rhombohedral PtBa4Te [R-3m] was studied in linear response in r2SCAN, where its r2SCAN electron-phonon coupling strength equals 0.16. Within r²SCAN, hexagonal CdTi2N [P6_3/mmc] is found to have a mass density of 6.47 g cm⁻³, an energy above the convex hull of competing phases of -18 meV per atom, a cohesion energy of 4.91 eV atom⁻¹ and a total density of states (TDOS) at E_F of 0.48 per eV per atom. Zr4Nb3VC4N4 [P4mm] was studied in r²SCAN, where its formation energy per atom equals -1.25 eV atom⁻¹. Within r2SCAN+D4, SiSe [Cmc21] is found to have a magnetic moment of 0.00 μB/atom. Within r²SCAN, chalcopyrite lithium thioindate [I-42d] is found to have a magnetic moment of 0.00 μB/atom. Within r²SCAN, orthorhombic Al2TlRbO4 [Pmn2_1] is found to have a mean atomic volume of 15.6 Å^3/atom. Within r²SCAN, the (0001) hexagonal MgCa2SiF2 surface [P6_3/mmc] is found to have a surface formation energy of 0.65 J/m². the (0001) rhombohedral As2TeSe2 surface [R-3m] was studied in r2SCAN+rVV10, where its surface formation energy equals 0.18 J/m². tetragonal ZnCu2O2 [P4_12_12] was studied in HSEsol, where its magnetic moment equals 0.00 μB/atom. Within r²SCAN, β-mercury sulfide is found to have a formation energy per atom of -0.21 eV atom⁻¹. Experimentally, HgS (F-43m) has a formation enthalpy of -0.2797 eV/atom (black, 298.16 K). Within r²SCAN, tetragonal SrCs2GeO4 [I-4] is found to have a mass density of 4.70 g cm⁻³, an energy above the convex hull of competing phases of 53 meV per atom and a cohesion energy of 4.46 eV atom⁻¹. Within Boltzmann equation in PET-MAD, on a structure that the potential relaxed and DFT didn't, tetragonal SnCd2P2Se [I-4m2] (temperature: 300) is found to have an isotropic average of the lattice thermal conductivity κ_l at 300 K from MLP-based BTE calculations of 9.13 W m⁻¹ K⁻¹, a BTE-calculated κ_latt in the direction of easiest heat flow at 300 K (ML interatomic potential) of 10.59 W m⁻¹ K⁻¹, a lattice thermal conductivity along the least conductive direction at 300 K (BTE, machine-learned potential) of 6.22 W m⁻¹ K⁻¹, a ratio of largest to smallest principal lattice thermal conductivity at 300 K from the phonon Boltzmann equation with a machine-learnt potential of 1.70, a mean phonon thermal conductivity κ_ph at 300 K for isotopically pure material (Boltzmann transport, machine-learned force field) of 9.48 W m⁻¹ K⁻¹ and a phonon ⟨Γ/ω⟩ at 300 K (MLIP, BTE) of 1.09 %.